Computed values

Formula & Symmetry & Theory & Modulus of rigidity [GPa] & Young's modulus E [GPa] \\
\hline
Br$_3$Cu$_2$Tl & #9 & r²SCAN+rVV10 & 3 & 10 \\
LaPd2Sn2 & P4/nmm & r2SCAN & 19 & 55 \\
B$_{10}$Tb$_3$V$_2$ & #191 & PBE & 191.6 & 436 \\
Cl$_2$LiMg$_2$N & #164 & r2SCAN & 42.3 & 106 \\